With Boltzmann transport in two models of scattering (r2SCAN's bands fitted to HSE06's, with spin-orbit coupling), we obtain for AgCuHgGeTe4 (I-4, #82) (temperature: 300, bands: hse06, doping: 20) a dual-sign Seebeck coefficient at 300 K of -101 μV/K.